Computed values

- WTa3 in Cmmm: EAM (force field) volume 17.4 Å³ per atom